Calculated properties

At the DFT-r2SCAN level, Sr2LaCu2GaO7 (Ima2) shows a bulk over shear modulus of 2.08, a longitudinal sound speed of 5.89 km/s, a transverse sound speed of 3.19 km/s, a mean sound speed of 3.56 km/s, a Debye temperature of 445 K and a minimum lattice thermal conductivity of 1.2 W/(m K). According to DFT-r2SCAN, Ca2SiO4 (C2/c) has an electron effective mass of 0.53 m_e. At the DFT-r2SCAN level, La3Fe13B2 (P6/mmm) shows a states at the Fermi level of 0.61 per eV per atom. At the DFT-r2SCAN level, CuSbF6 (P-31c) shows an electrons per atom (filled shells, Cu 3d) of 9.6, a band centre from the Fermi level (filled shells, Cu 3d) of -0.52 eV, an electrons per atom (filled shells, Sb 5s) of 0.8, a band centre from the Fermi level (filled shells, Sb 5s) of -10.28 eV, an electrons per atom (filled shells, Sb 5p) of 0.8 and a band centre from the Fermi level (filled shells, Sb 5p) of -8.41 eV. According to r²SCAN+U+rVV10, CoMnO4 (Pmc21) has an electron mass (along a) of 1.1 m_e, an electron mass (along b) of 1.4 m_e and an electron mass (along c) of 1.9 m_e. According to r²SCAN+rVV10, Pb2SCl2 (P-3m1) has a formation energy of -1.08 eV/atom. At the r²SCAN+rVV10 level, C18H32N8O2 (P-1) shows an electron effective mass of 31.00 m_e. At the r²SCAN+rVV10 shifted to the HSE06 gap level, Sn2O(C4O4)·H2O (C2/m) shows a refractive index at 589 nm (along a) of 1.89, a refractive index at 589 nm (perpendicular to the ab plane) of 2.25 and a refractive index at 589 nm (along b) of 2.32. According to r²SCAN+rVV10, Cs5I3Br2 (C2/m) has a distance to the next valence band of 0.00 eV. At the DFT-r2SCAN level, wurtzite LiBr shows an electron effective mass of 0.42 m_e. According to DFT-r2SCAN, Ag2AuGa (P4/mmm) has an electrons per atom (filled shells, Ag 4d) of 9.8, a band centre from the Fermi level (filled shells, Ag 4d) of -5.06 eV, an electrons per atom (filled shells, Au 5d) of 9.7, a band centre from the Fermi level (filled shells, Au 5d) of -4.85 eV, an electrons per atom (filled shells, Ga 4s) of 1.5 and a band centre from the Fermi level (filled shells, Ga 4s) of -6.44 eV. At the r²SCAN shifted to the HSE06 gap level, Ba2YAlO5 (P21/c) shows a refractive index at 589 nm (at 9° from a) of 1.88, a refractive index at 589 nm (along b) of 1.89 and a refractive index at 589 nm (nearly perpendicular to the ab plane) of 1.91. At the r²SCAN+rVV10 level, Tl3Cr2USe6 (C2/m) shows a volume of 25.2 Å³/atom. At the r²SCAN+rVV10 level, NaRaSb (P-62m) shows a theoretical least direct gap of 1.15 eV and a theoretical band gap with spin-orbit coupling of 1.05 eV. At the DFT-r2SCAN level, PbInIO6 (P312) shows an electrons per atom (filled shells, In 5p) of 0.7, a band centre from the valence band top (filled shells, In 5p) of -4.11 eV, an electrons per atom (filled shells, I 5p) of 1.5, a band centre from the valence band top (filled shells, I 5p) of -6.48 eV, an electrons per atom (filled shells, O 2p) of 4.9 and a band centre from the valence band top (filled shells, O 2p) of -2.90 eV. According to r²SCAN+rVV10, C22H28Ag2N4O10S2 (P-1) has an elastic constant (C24) of -2.7 GPa, an elastic constant (C25) of -1.5 GPa, an elastic constant (C26) of -3.2 GPa, an elastic constant (C34) of 15.2 GPa, an elastic constant (C35) of -41.4 GPa and an elastic constant (C36) of -11.5 GPa. At the r²SCAN+rVV10 level, CH8GaN (C2/c) shows an electrons per atom (filled shells, Ga 4p) of 1.8, a band centre from the valence band top (filled shells, Ga 4p) of -0.85 eV, an electrons per atom (filled shells, C 2p) of 3.2 and a band centre from the valence band top (filled shells, C 2p) of -4.44 eV. At the DFT-r2SCAN level, Li2AcInS4 (I-42m) shows an electrons per atom (filled shells, In 5s) of 0.9, a band centre from the valence band top (filled shells, In 5s) of -6.11 eV, an electrons per atom (filled shells, In 5p) of 1.6, an electrons per atom (filled shells, Ac 6d) of 1.7, an electrons per atom (filled shells, Ac 5f) of 0.5 and a band centre from the valence band top (filled shells, Ac 5f) of -2.91 eV. At the DFT-r2SCAN level, Ag2Po (P21/c) shows a states at the Fermi level of 0.058 per eV per atom. At the DFT-r2SCAN level, BaCaPd2As2 (P-3m1) shows an elastic constant (C11) of 139 GPa, an elastic constant (C12) of 81.1 GPa, an elastic constant (C13) of 38.1 GPa, an elastic constant (C33) of 83.6 GPa, an elastic constant (C44) of 27.9 GPa and an elastic constant (C14) of 5.9 GPa. At the r²SCAN with spin–orbit coupling level, tetragonal BaWO4 shows a r2SCAN gap with the coupling of 5.20 eV. According to DFT-r2SCAN, Y3RuAl3Si2 (P-62m) has a wavelength (dip in reflectance) of 570 nm and a reflectance (dip in reflectance) of 45 %. At the r²SCAN+U level, LaCrMoO6 (P-31c) shows a mean spins with what they induce (Cr) of 3 μB. According to DFT-r2SCAN, NaInP2S7 (C2) has an electron density of states mass of 3.5 m_e, an effective density of conduction states at 300 K of 1.6e+20 per cm³, a distance to the next conduction band of 0.59 eV, a hole mass of 1.2 m_e, a hole density of states mass of 1.8 m_e and an effective density of valence states at 300 K of 6e+19 per cm³.